Compound  System  Method  Remark  Log10 of the backward rate constant in s⁻¹ (300 °C, per site at unit coverages)
elementary step MoCl5* + B* ⟶ MoCl4* + BCl* on B-precovered Mo(110) at 23.2 B per nm²  1.12 nm² cell  harmonic transition-state theory on optB88-vdW//rev-vdW-DF2  the same calculation in rev-vdW-DF2 missed its lab check on clean surfaces' barriers; an adsorbed state may be short-lived; the barrier may be too low, as DFT didn't follow the whole path; DFT didn't follow the whole path  -14.1